GGA-PBE predicts that SiGe (Pmma) (superlattice, 2/2 stacking) has a mean distance from Ge to its 4 nearest neighbours of 2.444 Å.
r2SCAN+D3(BJ) predicts that SiGeS4 (Pbcm) (superlattice, 2/2 stacking) has a mean distance from Ge to its 4 nearest neighbours of 2.216 Å.